First-principles data

| Formula | Space group | Case | Theory | Remark | Result |
|---|---|---|---|---|---|
| NiSi2 | Fm-3m | free-standing 0.81 nm diameter [110] nanowire, 15 atoms per repeat, as Ni5Si10 | PBEsol on rescaled r2SCAN geometries | not checked against measurements; run without spin, though it may be magnetic | formation energy per atom relative to the parent bulk crystal at 0 K 0.698 eV atom⁻¹; (E − E$_{bulk}$)/A at 0 K (A the nominal surface area) 1.73 J/m^2 |
| tetragonal (P42/nmc) Hf0.5Zr0.5O2 with Si on 6.25% of the cation sites | - | clamped to the polar phase's (001) plane at 0% biaxial strain, in its own lowest orientation, one quasi-random Hf15Zr15Si2O64 cell | r2SCAN+rVV10 | the tetragonal cell is distorted, and is tetragonal only on average | ECN of O 2.9; d$_{mean}$(O), bond length 2.069 Å |
| the aqueous cleavage of the Si-N bond of SiH(NH2)2-NHSiH3 (a cluster model of hydrogen-rich nitride or polysilazane) by water | - | 3 further explicit waters, in pure water, associative path | ωB97M-V/C-PCM//B3LYP-D4 | this method missed its lab check; ωB97M-V's Si-N barriers are far below those from measured etch rates | Gibbs energy of activation at 25 °C taken as the largest increase from the reactants or any preceding minimum 78.2 kJ mol⁻¹; log10 of the reaction rate per bond in 1/s from the Eyring equation for pure water at 25 °C -0.9 |
| a Si dangling bond (backed by two N and one O) near the interface of Si4O5N2 on Si(001) | - | 4.1 Å into the amorphous Si4O5N2 from interface 1, total charge 0, reaction: Si-H + H2O → Si-OH + H2 | RPBE | one path at one site in one model; an end point may not be fully relaxed; not checked against measurements | relative energy of the initial configuration (zero: neutral passivated defect alone + gaseous H$_{2}$O) 0.42 eV; final-state energy minus the summed energies of the separate neutral passivated site and gas-phase H$_{2}$O molecule -1.68 eV |
| pristine W(110) | - | reaction Hf(NMe2)4 → Hf(NMe2)3* + NMe2* (Hf(NMe2)4 = tetrakis(dimethylamido)hafnium) at a full inhibitor layer of 1,3-dimethylimidazol-2-ylidene (bound by IMe → C5H7N2* + ½ H2; 3.4 per nm²), less one molecule per cell,, 1.48 nm² cell, gas at 10 Pa | transition-state theory on optB88-vdW//r2SCAN+rVV10 | not checked against measurements; the product can fall back, so it assumes a further step that takes 1 s; with estimated vibrations | log₁₀ of the net reaction rate per surface site (s⁻¹) at 150 °C, side reactions ignored -26.2; log₁₀ of the net reaction rate per surface site (s⁻¹) at 250 °C, side reactions ignored -25.0; log₁₀ of the net reaction rate per surface site (s⁻¹) at 350 °C, side reactions ignored -24.1 |
| pristine Cu(111) | - | reaction Hf(NMe2)4 → Hf(NMe2)3* + NMe2* (Hf(NMe2)4 = tetrakis(dimethylamido)hafnium) at a full inhibitor layer of 2,2,6,6-tetramethyl-3,5-heptanedione (enol) (bound by Hthd → C11H19O2* + ½ H2; 1.3 per nm²), 1.48 nm² cell | r2SCAN+rVV10 | not checked against measurements; the inhibitors move aside, over an unknown barrier | reaction energy with the products still adsorbed, referenced to the separated reactants 0.33 eV |
| gas-phase electron-impact dissociative ionization P(O)H$_{2}$ + e⁻ → O⁺ + PH$_{2}$ + 2e⁻ | - | - | ωB97M-V//ωB97X-D3(BJ) | not checked against measurements | 0 K thermochemical threshold energy 18.40 eV |
| β-gallium oxide | C2/m, no. 12 | substitutional silicon impurity at the gallium site adjacent to the hydrogen interstitial (Si$_{Ga}$–H$_{i}$), charge 0, at a 4-fold site of Ga, C1 symmetry, atom: the defect's H, with 1 Si and 1 Ga as neighbours | r²SCAN | - | angle at the hydrogen atom between its bonds to Si and Ga 109 deg |